## Ta2AlC (#194), interstitial Ir diffusion
DFT-r2SCAN results
magnetic moment of Ir in the lowest-energy state: 0 μ_B
relaxation volume in the lowest-energy state: 14.5 Å^3
nearest iridium-aluminum separation in the lowest-energy state: 2.28 Å
nearest iridium-tantalum separation in the lowest-energy state: 2.84 Å